Compound & Symmetry & Theory & Mean free path of conduction electrons at room temperature limited by lattice vibrations alone [nm] & Intrinsic (phonon-limited) resistivity ρ at room temperature [μΩ-cm] \\
\hline
D03 Fe₃Ge & - & phonons alone in PBEsol, with the spins held in order, at 300 K & 14.9 & 11.14 \\
L10 FePd & - & phonons alone in PBEsol, with the spins held in order, at 300 K & 71.3 & 2.29 \\
Fe₅Si (iron silicide) & No. 164 & phonons alone in PBEsol, with the spins held in order, at 300 K & 11.1 & 21.20 \\
Fe₆Ge₅ (iron germanide) & No. 12 & phonons alone in PBEsol, with the spins held in order, at 300 K & 2.4 & 173.34 \\